Computed values

Zn2SSe in P-4m2, at 3 GPa by Stillinger-Weber (force field) => lowest optical phonon at the zone centre (negative if imaginary) 78.09 cm⁻¹
PdAu2Zn2 in R-3m by r²SCAN => density of states within about 0.2 eV of the Fermi level 0.211 states/eV per atom
CrSi2-type Ge2Ta, at 5 gigapascals by HSE (remark: without LO-TO splitting) => top optical phonon 267 cm-1
PbTe2 in I4/mcm by LAK => density of states within about 0.2 eV of the Fermi level 0.037 states/eV per atom